Simulation summary

Formula, Case, Method, Remark, Change from the bulk in the spacing between cation layers 7 and 8 (counted from the face with the higher vacuum level) [%]
"substrate-free Hf0.5Zr0.5O2 film 8 cation layers thick, cut parallel to the (110) plane of the monoclinic P21/c crystal", "cations ordered in alternating Hf and Zr planes, 4 H2O per surface, in-plane cell area 38 Å²", r2SCAN+rVV10, not checked against measurements; some molecules are loosely bound and turn easily; sensitive to the arrangement of H, 2.2